Task: estimate the r2SCAN+rVV10 result for InNHF (1 0 0) [P21, #4].
Answer: semi-local DFT ionization potential (IP) 6.95 eV and electron affinity (semilocal DFT) 4.95 eV

Q: What does r2SCAN+rVV10 give for Cd4Hg6AgGdTe4Se8 (1 -1 0) [P1, #1]?
A: The surface energy per unit area is 0.30 J/m².

Q: What does DFT (LDA) give for the (10-1) surface of Ta6Ga2Ge9As [C2]?
A: The electron work function is 4.56 eV.

Q: What does r2SCAN+rVV10 give for In7GdTeSe19 [P1, #1] (remark: the magnetic order is undecided)?
A: The maximum local moment m_max is 6.97 Bohr magnetons, the magnetisation μ_0M is 0.10 T and the energy of the lowest non-ferromagnetic order relative to the ferromagnetic state is 0.0 meV per magnetic atom.

Q: What does r2SCAN+rVV10 give for ZnMgCs2As2 [P-4m2, #115]?
A: The net magnetization is 0.00 μ_B/atom.

Q: What does DFT-r2SCAN give for ZrOs2Si (1 1 0) [Fm-3m, #225]?
A: The surface energy per unit area is 2.19 J/m².

Task: estimate the DFT-HSE06 result for CuSr8Li11Na4Si8O32 [I-4, #82].
Answer: calculated band gap E_g 4.08 eV

Task: estimate the DFT-r2SCAN result for AlGa3P4 [P-43m, #215].
Answer: ΔH_f -0.57 eV per atom